Calculated properties

r2SCAN with HSE06 band edges gives Pr substituting for Ag in Ag6SiO4(SeO4) in I41/amd (position 8e, fractional coordinates 0, 0.25, 0.11, with the crystal's decomposition phases as atomic reservoirs) (remark: further charges may be stable) a defect formation energy at the valence band maximum (q = +2) of 1.90 eV.
r2SCAN with HSE06 band edges predicts that Eu substituting for Sr in SrBe2N2 in I4/mcm has a number of unpaired electrons in the +1 charge state of 6 and a number of unpaired electrons in the 0 charge state of 7.
r2SCAN with HSE06 band edges predicts that N on O's site in Hf7ZrO16 in P-1 (site 2i at 0.39 0.85 0.98) (remark: further charges may be stable) has a (+3/+2) CTL above the VBM of 1.17 eV, a (+3/+2) CTL below the CBM of 4.42 eV, a (+2/+1) CTL above the VBM of 1.21 eV, a (+2/+1) CTL below the CBM of 4.37 eV, a (+1/0) CTL above the VBM of 1.25 eV and a (+1/0) CTL below the CBM of 4.33 eV.
r²SCAN gives Be substituting for Si next to vanadium substituting for Si in 4H-SiC in P63mc a (0/-1) CTL above the VBM of 0.29 eV and a (-1/-2) CTL above the VBM of 1.87 eV.
r²SCAN gives P substituting for Te next to the Te vacancy in ZnTe (remark: the host may rearrange around P_Te–v_Te(-1); P_Te–v_Te can rearrange into a lower defect) a metastable (0/-1) CTL above the VBM of 0.52 eV.
r2SCAN+rVV10 with HSE06 band edges predicts that Cd on Te's site in Mg2CdTe3 in Cc (site 4a at 0.37 0.09 0.12, in the growth that favours it most) has a midgap formation energy of 2.61 eV.
r2SCAN with HSE06 band edges gives O vacancy in Ca2ScSbO6 in P21/c (site 4e at 0.36 0.21 0.05) (remark: further charges may be stable) a 300 K emission peak width (FWHM) for capture of a CBM electron by the +1 charge state of 0.72 eV.
HSE06 predicts that Zr substituting for La in La2O2Te in I4/mmm has a (+1/0) CTL above the VBM of 1.88 eV and a (+1/0) CTL below the CBM of 0.90 eV.